DFT results

amorphous InGaZnO4 (cooled at 270 K/ps), 11 O atoms (those within 4 Å of the defect) at an O vacancy (charge 0; the missing O was bonded to 2 In and 1 Ga; nearest metals Ga at 1.1 Å, In at 2.0 Å, In at 3.0 Å, Zn at 3.2 Å and In at 3.6 Å) by r2SCAN meta-GGA (remark: not checked against measurements; a learned potential made the glass; includes a lasting rearrangement of the glass) => mean initial-state O 1s binding-energy shift (relative to the same atoms without the defect) -0.35 eV